compound & case & functional & remark & energy relative to the same capacitor with a polar film [meV per formula unit] & part of the energy relative to the polar capacitor that comes from the two interfaces and the field [J/m²] \\
\hline
shorted MIM capacitor with a monoclinic (P21/c) ZrO2(001) dielectric and Rh(110) electrodes & single-domain abrupt model, 8 cation planes, clamped to the polar phase's lattice, twofold axis a along the polar phase's long axis, fcc Rh strained to the film & r2SCAN+rVV10 & not checked against measurements & -32 & -0.02 \\
shorted MIM capacitor with a monoclinic (P21/c) ZrO2(001) dielectric and Ir(110) electrodes & single-domain abrupt model, 8 cation planes, clamped to the polar phase's lattice, twofold axis a along the polar phase's long axis, fcc Ir strained to the film & PBEsol on r2SCAN+rVV10 geometries & not checked against measurements & -43 & 0.03 \\
shorted capacitor of tetragonal (P42/nmc) ZrO2 (100) between RuAl(110) electrodes & 8 cation planes thick, clamped to the polar phase's lattice, pseudocubic indices, fourfold axis in the plane along the polar phase's long axis, CsCl-type RuAl strained to fit the film, abrupt single-domain model & r2SCAN+rVV10 & not checked against measurements & 23 & -0.10 \\